DFT results

Crystal  Symmetry  Functional  Remark  Excess enthalpy over a mechanical mixture of P4/mmm Ru3ZnSi2 and P4/mmm Ru3ZnGe2 [meV per atom]
Ru6Zn2SiGe3  #107  DFT (PBEsol)  doubtful: the cell and its end members may not have kept one structure  7.367